Simulation summary

Calculations on a titanium monovacancy in anatase TiO2 (total magnetic moment 1 μB for q = -3 and 0 μB for q = -4) with r²SCAN (remark: one charge is never the lowest (negative U); the host also self-traps holes; from an extrapolated curve; such barriers missed their lab check, and real ones can be far lower) yield a classical hole capture barrier at charge -4 from the configuration coordinate diagram of 0.07 eV and a ΔEb for h⁺ capture (Marcus), initial charge state -4 of 0.10 eV. With optB88-vdW//rev-vdW-DF2, we obtain for Al(CH3)2 adsorbed on Al/Ni-terminated NiAl(110) precovered with 3.2 PF3 per nm² (0.94 nm² cell) (remark: the same calculation in rev-vdW-DF2 missed its lab check on clean surfaces) a formation energy with Al(s), CH4(g) and H2(g) as reference states of 0.17 eV and a ΔΔE_ads vs. clean surface (positive = weaker binding) of 0.11 eV. With r²SCAN, we obtain for Bi diffusion along the coincidence interface of Cu(111) with Si-terminated 3C-SiC(111) (matched at 13:9 surface cells, rotated by 13.9°, SiC strained by -1.4% and -1.4%) (remark: this method missed its lab check; an idealized interface) a segregation energy relative to the most stable site in bulk Cu (negative = favourable) of -0.65 eV. Calculations on the carbon-oxygen pair (C_Si–O_C) in 4H-SiC (4H polytype, charge +1, spin 1/2, on the hexagonal site of C and the quasi-cubic site of Si, about Cs symmetry, nucleus: Si with 4 C at 1.87 to 1.91 Å, 2.67 Å from the atom with the most spin, mean of 2 alike) with DD-PBE0 on HSE06 geometries yield an atomic spin population (Voronoi partitioning) of 0.039 electrons. Calculations on gaseous Ru(O2CH)3 (name: tris(formato)ruthenium) with binary-encounter-Bethe (BEB) theory on G0W0 levels//ωB97X-D3(BJ) (remark: not checked against measurements) yield a Maxwellian EII rate coefficient at kT_e = 2 eV of 3.4e-16 m³/s, a Maxwellian EII rate coefficient at kT_e = 3 eV of 3.1e-15 m³/s, a Maxwellian EII rate coefficient at kT_e = 5 eV of 2.2e-14 m³/s and a Maxwellian EII rate coefficient at kT_e = 10 eV of 1.2e-13 m³/s. With r2SCAN on r2SCAN+rVV10 geometries, we obtain for intact adsorbed Ta(NtBu)(NEt2)3 on pristine NiSi(010) in the Pnma setting with b as the smallest lattice parameter (θ = 0.44 nm⁻²) (remark: the thin slab distorts; the surface is metastable, as it has a lower form) a Φ (with adsorbate) of 3.58 eV. With rev-vdW-DF2, we obtain for an ordered monolayer of the sulfonic acid C8H18O3S (R-SO3H → RSO3* + ½ H2, R = octyl) on clean Ir(111) single-crystal surface (4.49 molecules/nm², 2 per cell) a total number of gauche linkages in the tails of 0 per cell, an average number of bonds to the surface of 2.5 per molecule and an average O–Ir bond length (molecule–surface) of 2.24 Å. Calculations on Ge_P at the P core of the 90° Shockley partial dislocation in In1 P1 (F-43m, No. 216) (Burgers vector 1/6⟨112⟩, line along ⟨110⟩, glide plane (111), core structure: glide set, with the double-period reconstruction, one defect per 16.7 Å of line) with HSE06 on r2SCAN geometries (remark: the same calculation in r2SCAN missed its lab check in Si; includes the potential of a charged line, which depends on the cell) yield a defect–dislocation binding energy at EF = EV + 0.55 eV, positive for attraction of 1.05 eV and a defect–dislocation binding energy at EF = EV + 1.35 eV, positive for attraction of 1.05 eV. With PBEsol ΔSCF on r2SCAN+rVV10 geometries, we obtain for a C atom (in C2H5Zn; bonded to 3 H and C) of the adsorbed product of the step ZnEt2 → ZnEt* + Et* on uncovered (111) face of nickel (θ = 1.20 nm⁻²) (remark: not checked against measurements; the product may have lower forms; the hole is probably overscreened in this small cell; a charge-transfer final state, so the main line may lie higher) a ΔBE (C 1s, adsorbate-free surface WF added) vs. C bonded to 3 H and C in DEZn gas of -0.91 eV. With one-shot HSE06 on r2SCAN+rVV10 orbitals and geometries, we obtain for a free-standing (101) film of 6 cation layers cut from anatase (I41/amd) TiO2 (2×1 cell, bare, doped with 1 Y for Ti and 1 interstitial H per 39 Å² cell, dopants in the middle layers) (remark: not checked against measurements; one-shot gaps come out too wide in this compound; the k-mesh can miss a band edge) an electron affinity of the surface with the higher vacuum level of 4.17 eV, an electron affinity of the surface with the lower vacuum level of 4.04 eV and a calculated E_gap (counting any surface states) of 4.20 eV. Calculations on an In atom (neighbours O at 2.12, 2.13, 2.19, 2.28 and 2.35 Å; H at 1.90 Å; nearest metal In at 3.30 Å; 1.9 Å from the defect) at an O vacancy with one H 2.1 Å away (charge -1; as H on metal; the missing O was bonded to 3 In and 1 Zn; the metals nearest to the vacant site are In at 1.6 Å, In at 1.8 Å, Zn at 2.4 Å, In at 2.8 Å and In at 3.5 Å) in amorphous mixed oxide of indium, gallium and zinc in the atomic proportions 10:1:1 with HSE06 on r2SCAN geometries (remark: such values missed their lab check, which had only other elements; a learned potential made the glass; it may ionize in a larger cell; metals trap two of the electrons, and in HSE06 such forms are almost never as stable as charge +1) yield a nuclear quadrupole interaction constant C_Q(¹¹⁵In) of 73 MHz and an asymmetry ηQ of the quadrupole coupling tensor of 0.75. Calculations on the transition state of the gas-phase oxidative addition Ru(cymene) + CH3OH → RuH(cymene)(CH3O) (triplet path; cymene: p-cymene) with ωB97X-D3(BJ) yield a length of the O-H bond being cleaved of 1.39 Å, a Mayer bond order of the breaking O–H bond of 0.36, a length of the forming Ru–O bond of 2.06 Å, a Mayer bond index for the forming Ru-O bond of 0.47, a length of the forming Ru–H bond of 1.66 Å and a Mayer bond index for the forming Ru-H bond of 0.60.